First-principles data

HSE06 run on diamond cubic Si, Os(i) center, charge 0, spin 1, about Td symmetry, nucleus: Si with 4 Si at 2.35 to 2.39 Å and 1 Os at 2.71 Å, 2.71 Å from the atom with the most spin, mean of 6 alike finished: Voronoi spin population of the atom = 0.010 electrons, N_s↑ − N_s↓ in the atom's PAW sphere = -0.002 electrons, integrated p spin density inside the atomic PAW sphere = -0.010 electrons, atomic d spin population ρ_d (PAW sphere) = 0.008 electrons
HSE06 run on 4H-SiC (space group P63mc), nearest-neighbor V(Si)–O(i) pair, 4H polytype, charge +1, spin 1/2, on the hexagonal site of Si, about Cs symmetry, nucleus: Si with 4 C at 1.84 to 1.89 Å, 1.84 Å from the atom with the most spin, mean of 3 alike (remark: a lower, rearranged state exists) finished: Voronoi spin population of the atom = 0.011 electrons, N_s↑ − N_s↓ in the atom's PAW sphere = -0.004 electrons, integrated p spin density inside the atomic PAW sphere = -0.009 electrons, atomic d spin population ρ_d (PAW sphere) = 0.012 electrons